Compound & Space group & Case & Functional & Result \\
\hline
BaFScTe2 & P4/mmm & - & PBEsol & elastic constant C44 25.99 GPa; Poisson's ratio (Hill average) 0.253; longitudinal speed of sound in a polycrystal 4.211 km/s; transverse speed of sound in a polycrystal 2.421 km/s; elastic Debye temperature 265.6 K \\
aluminum monosulfide & P-3m1 & - & PET-OMAD-S+D3(BJ) (machine-learned potential) & elastic constant C44 15.37 GPa; Poisson's ratio (Hill average) 0.242 \\
Hg4S2SeTe & P-4m2 & - & PBEsol & elastic constant C44 16.52 GPa; Poisson's ratio (Hill average) 0.385; longitudinal speed of sound in a polycrystal 2.991 km/s; transverse speed of sound in a polycrystal 1.295 km/s; elastic Debye temperature 142.4 K \\
AgCu2Sb4 & R-3m & - & PET-OMat-S (machine-learned potential) & elastic constant C44 10.78 GPa; Poisson's ratio (Hill average) 0.431; longitudinal speed of sound in a polycrystal 3.205 km/s; transverse speed of sound in a polycrystal 1.119 km/s; elastic Debye temperature 133.2 K \\
EuFe5 & P6/mmm & - & PET-OMat-S (machine-learned potential) & elastic constant C44 58.84 GPa; Poisson's ratio (Hill average) 0.280; longitudinal speed of sound in a polycrystal 4.434 km/s; transverse speed of sound in a polycrystal 2.450 km/s; elastic Debye temperature 329.6 K \\
Pt2PdNi3 & P3m1 & - & EAM (force field) & elastic constant C44 52.93 GPa; Poisson's ratio (Hill average) 0.357; longitudinal speed of sound in a polycrystal 4.230 km/s; transverse speed of sound in a polycrystal 1.997 km/s; elastic Debye temperature 284.1 K \\
AgF6Ru & P-31c & - & SevenNet-0 (machine-learned potential) & elastic constant C44 10.40 GPa; Poisson's ratio (Hill average) 0.242; longitudinal speed of sound in a polycrystal 2.088 km/s; transverse speed of sound in a polycrystal 1.217 km/s; elastic Debye temperature 160.6 K \\
Fe4VW & F-43m & - & r²SCAN & elastic constant C44 124.8 GPa; largest spin moment on one atom 2.429 μB; Poisson's ratio (Hill average) 0.254; longitudinal speed of sound in a polycrystal 5.865 km/s; transverse speed of sound in a polycrystal 3.369 km/s; elastic Debye temperature 479.7 K \\
SrNb2Se6 & P-31m & - & SevenNet-l3i5+D3(BJ) (machine-learned potential) & elastic constant C44 8.52 GPa; Poisson's ratio (Hill average) 0.412; longitudinal speed of sound in a polycrystal 3.193 km/s; transverse speed of sound in a polycrystal 1.233 km/s; elastic Debye temperature 139.6 K \\
Ni6SiTa & P4/mmm & - & PET-OMat-S (machine-learned potential) & elastic constant C44 121.0 GPa; Poisson's ratio (Hill average) 0.316; longitudinal speed of sound in a polycrystal 5.817 km/s; transverse speed of sound in a polycrystal 3.015 km/s; elastic Debye temperature 444.7 K \\
O6ScTi2V & R3 & ordered, space group R3, 88% unlike pairs & PET-OMat-S (machine-learned potential) & elastic constant C44 79.18 GPa; highest zone-centre vibration of the computed cell 590.9 cm⁻¹; energy relative to the R3 order with 100% unlike pairs 5.896 meV/atom; Poisson's ratio (Hill average) 0.325; longitudinal speed of sound in a polycrystal 7.917 km/s; transverse speed of sound in a polycrystal 4.035 km/s \\
SnTe2Zn & P3m1 & - & rev-vdW-DF2 & elastic constant C44 7.33 GPa; Poisson's ratio (Hill average) 0.288 \\